DFT results

Compound; Case; Method; Remark; Isotropic ³¹P hyperfine coupling a [MHz]; Axial ³¹P hyperfine coupling b (A∥ = a + 2b) [MHz]
GaP (gallium(III) phosphide); Au_Ga, charge -1, spin 1/2, about Cs symmetry, nucleus: P with 4 Ga at 2.36 to 2.38 Å, 7.69 Å from the atom with the most spin, mean of 2 alike; DD-PBE0 on HSE06 geometries; the isotropic part lacks core polarization; 27.9; 9.54